DFT results

orthorhombic La4As2P in Cmcm, no. 63 was studied in r2SCAN+rVV10, where its occupied As 4p band center relative to the Fermi level equals -2.60 eV, its n(P 3p) per atom summed over filled states equals 3.9 and its occupied P 3p band center relative to the Fermi level equals -2.69 eV. La4CSe2S in P2/m was studied in r2SCAN+rVV10, where its occupied Se 4p band center relative to the Fermi level equals -3.84 eV, its n(S 3p) per atom summed over filled states equals 4.5 and its occupied S 3p band center relative to the Fermi level equals -4.52 eV. trigonal ordered Hf0.25Ti0.75As in P3m1, no. 156 was studied in r2SCAN, where its occupied As 4p band center relative to the Fermi level equals -3.85 eV. Within r2SCAN+rVV10, monoclinic La4SbAsS2 in P2/m, no. 10 is found to have an occupied S 3p band center relative to the Fermi level of -4.44 eV.